Computed values

Mg on B's site in BN [F-43m] (charge +1, spin 1, about C3v symmetry, nucleus: B with 4 N at 1.55 to 1.57 Å, 2.76 Å from the atom with the most spin, mean of 6 alike) was studied in r²SCAN on HSE06 geometries (remark: probably depends on the cell's size), where its boron-11 quadrupole coupling constant (QCC) equals -0.08 MHz and its spin-up minus spin-down electron count in the atom's Voronoi cell equals -0.002 electrons.